With DFT (LDA), we obtain for CuTa<sub>5</sub> [#123] a volume of 16.2 Å³ per atom.
Calculations on As<sub>2</sub>Ga<sub>3</sub>Sb [#119] with PET-OMat-S+D3(BJ) (machine-learned potential) yield a volume of 24.9 Å³ per atom.